First-principles data

- 4H-zinc sulfide in P6_3mc, no. 186, hafnium-on-zinc substitution (site 2 of 2), 1 in 16: r2SCAN (remark: doubtful: the moment doesn't fit the electron count, so bands are partly filled on this k-mesh) net μ_spin per cell 1.889 μB, largest local spin magnetic moment μ_spin 0.801 μB
- alpha-molybdenum diboride in P6/mmm, no. 191: PBEsol+DMFT maximum long-time d-shell magnetic moment in the paramagnetic phase 0.154 μB, maximum short-time (τ = 0) d-shell moment 1.749 μB
- Co8 Hf1 Mg3 in P3m1, no. 156, iridium-on-cobalt substitution (site 2 of 4), 1 in 24: PBEsol unit-cell parameter a 4.756 Å, unit cell dimension c 7.864 Å, average distance from the dopant site to its 6 nearest neighbors 2.468 Å, volumetric strain based on volume per atom 1.109 %
- HgZn3Se3Te in Pm: TASK calculated largest spacing between adjacent energy levels near the Fermi level 1.283 eV, calculated highest occupied to lowest unoccupied eigenvalue gap 1.283 eV